DFT results

crystal  symmetry  system  method  remark  result
Si-terminated Mo$_3$Si(110) with an adlayer of F atoms  -  cell cross-section 1.35 nm^2  rev-vdW-DF2  not checked against measurements; the surface itself rearranges  adsorbate formation energy averaged over the layer, 8.9 nm⁻², with the chemical potential set by F$_2$(g) -3.72 eV; adsorbate formation energy averaged over the layer, 11.8 nm⁻², with the chemical potential set by F$_2$(g) -3.67 eV; adsorbate formation energy averaged over the layer, 14.8 nm⁻², with the chemical potential set by F$_2$(g) -3.62 eV
Rh  Fm$\bar{3}$m, no. 225  substitutional-interstitial Al-C pair (Al on the Rh site), cell with 108 lattice sites, defect–defect distance 2.17 Å, 4 bridging host atoms, C 5-fold coordinated to Rh  DFT (r2SCAN)  -  excess relaxation volume of the pair over the two separated defects combined -0.2 Å³; largest displacement among the host lattice atoms 0.14 Å; Bader charge on Al 2.11 e; minimum Al-Rh distance 2.59 Å; off-centre shift of aluminum relative to its lattice site 0.16 Å; Bader charge on C -0.82 e
Sn-doped SrTiO$_3$ perovskite (4 Sn replacing Ti per 8 f.u.)  -  one quasi-random cell, stress-free, space group Cc  r²SCAN+rVV10  not checked against measurements  mean strontium–ligand distance 2.725 Å; minimum Sr bond distance d$_{min}$ 2.477 Å; effective co-ordination number of strontium 10.1; largest Sr displacement magnitude u$_{max}$ from ideal positions 0.13 Å; mean titanium–ligand distance 1.954 Å; minimum Ti bond distance d$_{min}$ 1.869 Å
low quartz (SiO$_2$)  -  (N$_\text{O}$ + P$_\text{Si}$) complex, charge -1, spin 1/2, about C1 symmetry, nucleus: P with 1 N at 1.56 Å and 3 O at 1.65 to 1.79 Å, part of the defect and with the most spin  PBEsol on HSE06 geometries  this charge is never the stable one  site spin magnetisation (Voronoi-cell integration) 0.451 electrons
amorphous 1:1:4 indium-gallium-zinc oxide  -  Zn atom (bonded to 4 O; 1.92 Å from the defect) at an O vacancy (charge +2; the missing O was bonded to 1 In and 3 Zn; nearest metals Zn at 1.9 Å, Zn at 2.1 Å, In at 2.2 Å, Zn at 2.5 Å and Zn at 3.6 Å)  DFT (r2SCAN)  not checked against measurements; a learned potential made the glass; without the cell's charged background, about 0.2 eV higher per unit of positive charge; with the core hole its sign may differ  Zn 1s BE shift (initial state only) vs. mean Zn BE of the defect-free film 0.45 eV; initial-state contribution to the Zn 1s binding energy shift, referenced to the same atom with no defect present 0.65 eV
pair of neutral Ne and Zn atoms in vacuum  -  spin treatment: unrestricted, state: lowest found  scalar-relativistic r²SCAN  -  net number of unpaired electrons at 1 Å 0.00; net number of unpaired electrons at 1.1 Å 0.00; net number of unpaired electrons at 1.2 Å 0.00; net number of unpaired electrons at 1.3 Å 0.00; net number of unpaired electrons at 1.4 Å 0.00; net number of unpaired electrons at 1.5 Å 0.00
adsorbate-free Ir(111)  -  C atom (bonded to N and 2 C, and to Ir of the surface; one of 2 alike) of intact adsorbed benzotriazole, coverage 0.98 × 10¹⁴ cm⁻²  r²SCAN+rVV10  -  r(C-N) 1.39 Å; smallest bonded C–C distance 1.43 Å; d$_{max}$(C–C) 1.46 Å; distance from adsorbate C to the bonded surface Ir atom 2.27 Å; height h above the top non-H atom of the adsorbate-free slab 2.0 Å
V_O containing one H in amorphous In_1Ga_1Zn_2O_x  -  charge +1, H coordinated by Zn at 1.81 Å and In at 1.82 Å, nearest-neighbour O of H at 2.46 Å  DFT (r2SCAN)  a learned potential made the glass; this method's wavenumbers just missed their lab check  top harmonic frequency among the H vibrations 1531 cm-1; Bader charge on H -0.44 e
gas-phase reaction SiH3N(C(CH3)(NCH(CH3)2))(CH(CH3)2) → CH3CH(CH3)NC(CH3)NC(CH3)CH3 + SiH4  -  -  ωB97M(2)//PBE0-D3(BJ)  the same calculation in ωB97M-V missed its lab check on main-group barriers  transition-state enthalpy relative to reactants at 298 K, one step 234.6 kJ/mol
3L-WS$_2$ in the AbA-BcB-AbA configuration  -  site letters run upward through the stack, cations lowercase and anions uppercase  DFT (LDA)  not checked against measurements  valence band edge E$_v$ relative to the vacuum above the top surface -5.300 eV; CBM vs. vacuum (top surface) -4.194 eV
the gas-phase dissociation PH(NH2) → P(NH2) + H  -  -  B2GP-PLYP-D3(BJ)//ωB97X-D3(BJ)  not checked against measurements; a structure keeps a stray imaginary mode; a ground state's spin is unsure  bond dissociation energy at 0 K 3.15 eV
low-density amorphous InGaZnO$_4$ (5.24 g/cm³)  -  Zn atom (bonded to 4 O; 2.81 Å from the defect) at interstitial H (charge -1; as H on metal; nearest metals Ga at 1.6 Å, Zn at 2.4 Å, Zn at 2.4 Å, Zn at 2.8 Å and In at 3.0 Å)  LAK on r²SCAN geometries  such values missed their lab check; a learned potential made the glass; usually not the lowest form at this charge  ⁶⁷Zn quadrupole coupling C_Q (eQV_zz/h) 23.6 MHz
gaseous GeCl2(NMe2)2  -  name: dichlorobis(dimethylamino)germane  ωB97X-D3(BJ)  -  charge on the Ge atom from Hirshfeld population analysis (HPA) 0.48 e; Hirshfeld charge q(Cl) per atom -0.16 e; Hirshfeld charge per dimethylamido ligand -0.08 e
the gas-phase dissociative ionization e⁻ + HfHF3 → HfHF2⁺ + F + 2 e⁻  -  -  CCSD(T)//ωB97X-D3(BJ)  not checked against measurements  thermochemical threshold at 0 K 14.84 eV
pristine (100) surface of TiN  -  reaction Mo(NMe2)4 → Mo(NMe2)3* + NMe2* (Mo(NMe2)4 = tetrakis(dimethylamido)molybdenum), simulation cell cross-section 1.16 nm²  r²SCAN+rVV10  a structure isn't fully relaxed; crowded by its periodic images  Bader atomic charge of the Ti atom taking part in the reaction, at the transition state 1.90 e; Bader atomic charge of the Mo atom taking part in the reaction, at the transition state 1.33 e; Bader atomic charge of the N atom taking part in the reaction, at the transition state -1.19 e
amorphous In-Zn-O with In:Zn = 1:2  -  metal with a share of the trapped electrons at interstitial H (charge -1; with two electrons trapped on metals)  r²SCAN ΔSCF  not checked against measurements; a learned potential made the glass; without the cell's charged background, about 0.2 eV higher per unit of positive charge; most sites may ionize in a larger cell; most sites are probably less stable than at charge +1  Zn 2p BE shift vs. the defect-free film's Zn mean (average of 4 Zn sites) 0.14 eV; Zn 2p BE shift vs. the defect-free film's Zn mean (lowest of 4 Zn sites) -0.03 eV; highest Zn 2p core-level shift among 4 Zn sites, relative to the mean Zn 2p binding energy of the defect-free film 0.52 eV